First-principles data

Ti2MnPtSb2 (R3m) by r²SCAN (remark: metallic, and in good metals electrons carry most of the heat) → ratio of bulk to shear moduli (K/G) 1.86, P-wave velocity V<sub>P</sub> 4.71 km/s, transverse wave speed c<sub>T</sub> 2.63 km/s, average acoustic velocity 2.93 km/s, Debye temp. 326 K, κ<sub>min</sub> 0.77 W/mK
orthorhombic CdSb<sub>2</sub> (No. 33) by r2SCAN+rVV10 → ratio of bulk to shear moduli (K/G) 2.44, P-wave velocity V<sub>P</sub> 3.33 km/s, transverse wave speed c<sub>T</sub> 1.71 km/s, average acoustic velocity 1.92 km/s, Debye temp. 174 K, κ<sub>min</sub> 0.35 W/mK
monoclinic FeFrI<sub>3</sub> (No. 15) by r2SCAN+U+rVV10 → atomic volume 39.3 A^3/atom
monoclinic ZnAuNiLa<sub>2</sub> (No. 11) by r²SCAN → hyperbolic window width 0.00 eV, mean imaginary dielectric constant ε₂ due to interband transitions at wavelengths of 800 to 2500 nm 42